Simulation summary

RPBE//r2SCAN+rVV10 predicts that the reaction O-Al(OH)(OiPr)* + H2O → O-Al(OH)2* + iPrOH (co-reactant's ligand exchange; following O-H* + AlMe2(OiPr) → O-AlMe(OiPr)* + CH4 and then O-AlMe(OiPr)* + H2O → O-Al(OH)(OiPr)* + CH4; the grafted Al is bonded to one O and one OH of the surface) on (101) face of α-cristobalite (SiO₂) bearing 4.9 single silanols (≡Si–OH) per square nanometre (1.63 nm² cell) (remark: not checked against measurements) has an energy change on reactant adsorption (adsorbed minus separated) of -0.60 eV, an E(separated products) − E(separated reactants) of -0.19 eV, an energy of the adsorbed products relative to the separated reactants, prior to desorption of -0.52 eV and an energy change on desorption of the product molecule (adsorbed → gas) of 0.33 eV. r2SCAN on r2SCAN+rVV10 geometries predicts that the reaction Si-O + HBr → Si-Br + H-O of one molecule with one Si-O bond in amorphous SiOₓ with x = 1.75 (modelled as Si40O70) (at one 1.63 Å bond picked for a low transition state, with the attacked Si bonded to 3 O and 1 Si, and the leaving O to 2 Si at an angle of 129° to the bond) (remark: the same calculation in r2SCAN+rVV10 missed its lab check on reaction energies; the glass is a bond-switching model) has a reaction energy relative to the gas-phase molecule and the pristine glass (negative = exothermic) of 0.40 eV.